Computed values

## H-Ge(110) surface with each top Ge atom singly terminated, etch step (*Ge)(*GeH)Ge(OH)2 + H2O(g) + NH3(g) → (*Ge)Ge(OH)3 + *GeH2 + NH3(g) (H2O breaking the Ge-Ge chain bond, with NH3 as the proton's relay; once the site has reacted with 1 H2O), 1.36 nm² slab model
RPBE//r2SCAN+rVV10 results
remark: not checked against measurements
co-adsorption energy of the two reactant molecules (negative if bound): -0.37 eV
ΔE_rxn with reactants and products at infinite separation: 1.11 eV
adsorbed product complex energy with respect to the isolated reactants: 1.16 eV
desorption energy E_des of the volatile product: -0.05 eV

## (0001) surface of β-Si3N4 terminated by NH2 (6.0 nm⁻²) and NH (6.0 nm⁻²), etch step (*N)2(*NH)SiF + HF(g) + H2O(g) → (*N)2SiF2···*NH2 + H2O(g) (HF adding across the Si-N back bond (to *NH), with H2O as the proton's relay; biaxially strained by +4%), 1.62 nm² slab model
HSE06-D3(BJ)//r2SCAN+rVV10 results
remark: not checked against measurements
co-adsorption energy of the two reactant molecules (negative if bound): -1.30 eV

## α-cristobalite SiO2(101) with a single-silanol density of 4.9 nm⁻², reaction O-H* + SiCl4 + NMe3 → O-SiCl3* + NMe3·HCl (first ligand exchange), lateral cell size 1.63 nm²
r2SCAN+rVV10 results
remark: not checked against measurements
co-adsorption energy of both molecules before reaction, negative if bound: -1.34 eV
reaction energy with reactants and products at infinite separation: -1.19 eV
final-state energy with the by-product desorbed, referenced to the isolated reactants (best site found): -1.32 eV
reaction energy ΔE from non-interacting reactants to adsorbed products, desorption not included: -2.59 eV
E_des of the gas-phase product: 1.40 eV